Compound & Case & Functional & Density of states within about 0.2 eV of the Fermi energy [states/eV per atom] & avg. Fermi velocity v$_F$ [10⁵ m/s] & Total energy per atom referenced to zero strain [meV atom⁻¹] & Uniaxial stress (tension positive) [GPa] \\
\hline
B2 ruthenium monoaluminide & -1.2% uniaxial deformation along [110] & DFT-PBE & 0.798 & 5.510 & 1.783 & -3.547 \\